DFT results

We ran PBEsol on P substituting for As in Cu3AsS2Se2 (Fmm2) (1 in 4) and found that its density of electronic states g(E) within roughly 0.4 eV on either side of the Fermi level is 0.308 states/eV per atom.

We ran r²SCAN on the (100) surface plane of ZnPt7Si2 (I4/mmm) (3.9-Å-thick slab) and found that its density of electronic states g(E) within roughly 0.2 eV on either side of the Fermi level is 0.361 states/eV per atom.